First-principles data

| Compound | Space group | Functional | Remark | Result |
|---|---|---|---|---|
| monoclinic Zr3Pt2Ga4 | No. 12 | r²SCAN | - | mean Bader charge (Zr) 1.43 e; mean Bader charge (Pt) -1.72 e; mean Bader charge (Ga) -0.21 e |
| tetragonal Fe4CoPt3 | No. 139 | r²SCAN | - | magnetic moment 1.9 μB per atom |
| TiZnIn2 | P4/mmm | r²SCAN | - | elastic constant (C11) 170 GPa; elastic constant (C12) 54.6 GPa; elastic constant (C13) 57.8 GPa; elastic constant (C33) 167 GPa; elastic constant (C44) 51.7 GPa; elastic constant (C66) 56.1 GPa |
| La2TiRh4Sb3 | P-4m2 | r²SCAN | - | states at the Fermi level 0.64 per eV per atom |
| PbThCl14 | P1 | r²SCAN+rVV10 | - | volume 29 Å³ per atom |
| ScTaRu2 | Pmma | r²SCAN | - | states at Fermi level with spin-orbit coupling 0.22 per eV per atom; cohesive energy with spin-orbit coupling 6.59 eV/atom |
| trigonal LaInGe | No. 156 | r²SCAN | - | formation energy -0.7 eV per atom |
| triclinic K4SnO4 | No. 2 | r²SCAN | - | mean Bader charge (K) 0.83 e; mean Bader charge (Sn) 2.23 e; mean Bader charge (O) -1.38 e |
| CsCl-type MgTl | - | r²SCAN | - | electrons per atom (filled shells, Tl 6s) 1.7; band centre from the Fermi level (filled shells, Tl 6s) -6.33 eV; electrons per atom (filled shells, Tl 6p) 2.6; band centre from the Fermi level (filled shells, Tl 6p) -2.77 eV |
| CeScI6 | P-31m | r²SCAN+rVV10 | - | nearest neighbours (Sc–I) 2.90 Å; nearest neighbours (Ce–I) 3.14 Å |
| tetragonal Ti3Co2Pt | No. 123 | r²SCAN | metallic, and in good metals electrons carry most of the heat | bulk over shear modulus 2.65; longitudinal sound speed 5.42 km/s; transverse sound speed 2.72 km/s; mean sound speed 3.05 km/s; Debye temperature 374 K; minimum lattice thermal conductivity 1.0 W/(m K) |
| tetragonal TaCoIr2 | No. 123 | r²SCAN | - | mean Bader charge (Ta) 1.67 e; mean Bader charge (Co) 0.16 e; mean Bader charge (Ir) -0.91 e |
| orthorhombic CsEr2Ag3Te5 | No. 63 | r²SCAN+rVV10 | - | shear modulus 19.8 GPa; Young's modulus 50.9 GPa; Poisson ratio 0.29; density 7.06 g/cm³; hydrostatic bulk modulus 39.3 GPa; universal anisotropy index 0.29 |
| tetragonal Mg3Au12Ga | No. 123 | r²SCAN | - | plasma frequency 6.85 eV; rms Fermi velocity 9.98 ×10⁵ m/s; resistivity times mean free path 10.9 ×10⁻¹⁶ Ω m²; lowest plasma frequency 6.40 eV; highest plasma frequency 7.06 eV; resistivity times mean free path along best axis 10.3 ×10⁻¹⁶ Ω m² |
| cubic Lu2MgS4 | No. 227 | r²SCAN | - | gap slope with pressure -29.9 meV/GPa; calculated gap slope with log volume 2.11 eV; calculated least direct gap slope with log volume 2.11 eV; hydrostatic bulk modulus 70.6 GPa |
| rhombohedral Mg2GaAs | No. 166 | r²SCAN | - | volume 22 Å³ per atom |